Pt<sub>2</sub>MnGa [I4/mmm] was studied in r2SCAN, where its shear modulus G equals 56 GPa and its Young's modulus E equals 154 GPa.
Within PBE, Mo2ReB3 [Cmcm] is found to have a shear modulus G of 173 GPa and a Young's modulus E of 440 GPa.
Li<sub>4</sub>OsIr [P6<sub>3</sub>/mmc] was studied in r2SCAN, where its shear modulus G equals 23 GPa and its Young's modulus E equals 63 GPa.
CdHg₂Po₄Zn [I-42m, no. 121] was studied in r²SCAN+rVV10, where its shear modulus G equals 12 GPa and its Young's modulus E equals 33 GPa.
KNaPdC2 [P3m1] was studied in r2SCAN, where its shear modulus G equals 16 GPa and its Young's modulus E equals 42 GPa.
Within PBE, Zr<sub>2</sub>AsO<sub>2</sub> [P6<sub>3</sub>/mmc] is found to have a shear modulus G of 71.9 GPa and a Young's modulus E of 187 GPa.
Within r2SCAN, TiVS<sub>2</sub> [P-6m2] is found to have a shear modulus G of 93 GPa and a Young's modulus E of 215 GPa.
Within r2SCAN, UNi<sub>2</sub>Si<sub>2</sub> [I4/mmm] is found to have a shear modulus G of 76 GPa and a Young's modulus E of 194 GPa.
Within r²SCAN+rVV10, CaGaSn [P63/mmc] is found to have a shear modulus G of 35 GPa and a Young's modulus E of 85 GPa.
KPt3In4 [P4/mmm] was studied in r2SCAN, where its shear modulus G equals 23 GPa and its Young's modulus E equals 65 GPa.
Within PBE, NaGdS<sub>2</sub> [R-3m] is found to have a shear modulus G of 28 GPa and a Young's modulus E of 68 GPa.
Within r²SCAN+rVV10, ThSeS [P4/nmm] is found to have a shear modulus G of 36.1 GPa and a Young's modulus E of 95.8 GPa.